Task: estimate the rev-vdW-DF2 result for ring-C5 adsorbed on Ru(10-15) (ring-C5: a ring of bare carbon atoms).
Answer: net charge of the adsorbed species by Bader analysis -1.38 e, ΔΦ upon adsorption (1 adsorbate per 1.35 nm²) 0.24 eV and maximum harmonic vibrational wavenumber of the adsorbate 965 cm⁻¹

Task: estimate the r²SCAN+rVV10 result for SiPh(OMe)3 adsorbed on Mo(110), with half a layer of O in threefold hollows (2×1) (adsorbed without dissociation, 0.55/nm²).
Answer: net charge of the adsorbed species by Bader partitioning 0.06 e and adsorbate-induced work-function shift, Δφ -1.00 eV

Task: estimate the r²SCAN+rVV10 result for dichloro(tetramethylethylenediamine)cobalt adsorbed on α-cristobalite SiO2(101) with 4.9 single silanols per nm² (coverage 0.61 per nm², intact).
Answer: net charge of the adsorbed species by Bader partitioning 0.09 e, E_vac(after adsorption) − E_vac(before adsorption) 0.07 eV and size of the Hirshfeld-partitioned spin moment on the adsorbed species 2.96 μB

Task: estimate the rev-vdW-DF2 result for Ir(acac) adsorbed on Ir(111) (acac: acetylacetonate).
Answer: net charge of the adsorbed species by Bader analysis -0.18 e, ΔΦ upon adsorption (1 adsorbate per 1.03 nm²) -1.13 eV and maximum harmonic vibrational wavenumber of the adsorbate 3066 cm⁻¹